First-principles data

Calculations on LiBe$_{3}$NOF$_{8}$ (space group R3) with r2SCAN+D3 yield a bulk modulus K of 12 GPa.

With r²SCAN, we obtain for Zn$_{3}$CrN$_{4}$ (space group Pmn2$_{1}$) a bulk modulus K of 169 GPa.